First-principles data

Cs3Al2H3F6 [#176], wavelength: 157, thickness: 1000, diameter: 30, bias: 2, gap: G0W0, bands: semilocal | AMSET (on r2SCAN's bands) | photodiode electron mobility μn 8.7 cm²/(V s) | μh (photodiode) 0.0 cm²/(V s)
Cs2Rb2PdTe2Cl2 [#65], wavelength: 450, thickness: 1000, diameter: 30, bias: 2, gap: HSE06, bands: semilocal | AMSET (on r2SCAN's bands) | photodiode electron mobility μn 9.8 cm²/(V s) | μh (photodiode) 6.2 cm²/(V s)